First-principles data

With transition-state theory on optB88-vdW//r2SCAN+rVV10, we obtain for the reaction Hf(NEtMe)4 → C12H31HfN4* + H* (by C-H scission; Hf(NEtMe)4 = tetrakis(ethylmethylamido)hafnium) on bare (110) face of tungsten (surface cell area 1.13 nm², p = 10 Pa) (remark: r2SCAN+rVV10 missed its lab check on sticking probabilities; crowded by its periodic images) an Arrhenius activation energy of the reaction from the adsorbed state at 250 °C of 0.36 eV, a log10 of the forward rate constant from the adsorbed state (s⁻¹) at 250 °C of 9.4, a log10 of the back-reaction rate constant in s⁻¹ at 250 °C of 2.0 and a log10 of the reactive sticking probability at 250 °C of 0.0.

Calculations on the reaction O-H* + Ru(cymene)(chd) → O-Ru(cymene)(chd·H)* (Ru(cymene)(chd) = (1,3-cyclohexadiene)(p-cymene)ruthenium) at a full inhibitor layer of (dimethylamino)trimethylsilane (bound by SiMe3(NMe2) + H* → SiC3H9* + C2H7N; 2.8 per nm²) on amorphous SiO2 with 4.1 OH per nm² (1.45 nm² cell, gas at 10 Pa) with transition-state theory on rev-vdW-DF2//r2SCAN+rVV10 (remark: not checked against measurements; a spectator ligand has slipped on or left its metal; one patch of a glass that a learned potential made; the slab has a lower form; with estimated vibrations) yield an Arrhenius activation energy of the reaction from the adsorbed state at 250 °C of 3.12 eV, a log10 of the forward rate constant from the adsorbed state (s⁻¹) at 250 °C of -18.1, a log10 of the back-reaction rate constant in s⁻¹ at 250 °C of 5.2 and a log10 of the one-way (forward) rate per site in s⁻¹ at 250 °C, with no reverse reaction of -28.4.

Calculations on the reaction O-H* + Hf(NMe2)4 → O-Hf(NMe2)3* + HNMe2 (Hf(NMe2)4 = tetrakis(dimethylamido)hafnium) at a full inhibitor layer of acetylacetone (enol) (bound by Hacac + OH* → C5H7O2* + H2O; 2.8 per nm²) on Cu₂O(100) with 5.6 bridging OH/nm² (model of native copper oxide) (surface cell area 1.43 nm², p = 10 Pa) with transition-state theory on r2SCAN+rVV10 (remark: not checked against measurements; with estimated vibrations) yield an Arrhenius activation energy of the reaction from the adsorbed state at 250 °C of 2.08 eV, a log₁₀ of the Arrhenius prefactor for the surface reaction starting from the adsorbed state, in s⁻¹, at 250 °C of 9.9, a log10 of the forward rate constant from the adsorbed state (s⁻¹) at 250 °C of -10.1, a log10 of the back-reaction rate constant in s⁻¹ at 250 °C of 5.6 and a log10 of the reactive sticking probability at 250 °C of -24.3.

Calculations on the reaction IMe → C5H7N2* + H* (by C-H scission; IMe = 1,3-dimethylimidazol-2-ylidene) on bare (111) face of copper (surface cell area 0.88 nm², p = 10 Pa) with transition-state theory on optB88-vdW//r2SCAN+rVV10 (remark: r2SCAN+rVV10 missed its lab check on sticking probabilities) yield an Arrhenius activation energy of the reaction from the adsorbed state at 250 °C of 1.11 eV, a log10 of the forward rate constant from the adsorbed state (s⁻¹) at 250 °C of 1.6, a log10 of the back-reaction rate constant in s⁻¹ at 250 °C of 5.4 and a log10 of the reactive sticking probability at 250 °C of -1.7.